HSE06 predicts that the (Ge(Al)–H(i)) defect complex in α-Al2O3 (ground-state structure at each charge state q) (remark: not checked against measurements) has a ΔEf (q = -2, EF = E_VBM) at a hydrostatic volume change ΔV/V0 = -1.5% of 450 meV, a ΔEf (q = -2, EF = E_VBM) at a hydrostatic volume change ΔV/V0 = +1.5% of -444 meV, a change in defect formation energy at -2% biaxial strain in the (001) plane for charge state -2, with the Fermi level at the VBM of 929 meV, a change in defect formation energy at +2% biaxial strain in the (001) plane for charge state -2, with the Fermi level at the VBM of -1366 meV, a strain-induced shift in formation energy for charge state q = -2 with EF at the valence band maximum, uniaxial stress along [100], ε = -1% of 157 meV and a strain-induced shift in formation energy for charge state q = -2 with EF at the valence band maximum, uniaxial stress along [100], ε = +1% of -246 meV.
HSE06 predicts that P on C's site next to P on Si's site in 4H-SiC (space group P63mc) (in its lowest form at each charge) (remark: not checked against measurements) has a ΔEf (q = 0) at a hydrostatic volume change ΔV/V0 = -1.5% of 239 meV, a ΔEf (q = 0) at a hydrostatic volume change ΔV/V0 = +1.5% of -235 meV, a change in defect formation energy at -2% biaxial strain in the (001) plane for charge state 0 of 583 meV, a change in defect formation energy at +2% biaxial strain in the (001) plane for charge state 0 of -614 meV, a strain-induced shift in formation energy for the lowest-energy defect orientation, uniaxial stress along [100], -1% strain, q = 0 of 78 meV and a strain-induced shift in formation energy for the lowest-energy defect orientation, uniaxial stress along [100], +1% strain, q = 0 of -140 meV.